[SevenNet-l3i5 (machine-learned potential)] InSc2N3 in P-3m1: min. optical phonon freq. at Γ (imag. as negative) = 115.0 1/cm
[PBEsol] AlInMgO4 in R3m, uniaxial strain ∥ [1-100]: +1%: min. optical phonon freq. at Γ (imag. as negative) = 117.3 1/cm
[PBE] CdZnSeTe in P3m1, +2.4% uniaxial strain along [11-20]: min. optical phonon freq. at Γ (imag. as negative) = 32.73 1/cm
[PET-OMat-S (machine-learned potential)] Tl2InVF6 in Fm-3m: min. optical phonon freq. at Γ (imag. as negative) = -75.76 1/cm
[SevenNet-l3i5 (machine-learned potential)] MoP in P63/mmc, (0001) biaxial strain, ε = +1%: min. optical phonon freq. at Γ (imag. as negative) = 107.8 1/cm
[r2SCAN] As2Se3, isolated sheet (remark: doubtful: it relaxed to a cell whose proportions differ from the given one's by over 8%): min. optical phonon freq. at Γ (imag. as negative) = 24.14 1/cm
[Stillinger-Weber (force field)] HgTe in F-43m, uniaxial strain ∥ [110]: +1.6%: min. optical phonon freq. at Γ (imag. as negative) = 169.1 1/cm
[EAM (force field)] hcp Mg in P63/mmc, -2% biaxial strain in the (0001) plane: min. optical phonon freq. at Γ (imag. as negative) = 106.5 1/cm
[MACE-MPA-0+D3(BJ) (machine-learned potential)] AlGa2ScO6 in R3: min. optical phonon freq. at Γ (imag. as negative) = 184.5 1/cm
[PET-OMAD-S (machine-learned potential)] AlCu2Ag in R3m: min. optical phonon freq. at Γ (imag. as negative) = 53.15 1/cm
[WC] Cd2HgTe3 in I-4m2: min. optical phonon freq. at Γ (imag. as negative) = 22.84 1/cm
[PET-OMat-S (machine-learned potential)] NiPdLa4O8 in C2/m (remark: not the ground state): min. optical phonon freq. at Γ (imag. as negative) = -226.3 1/cm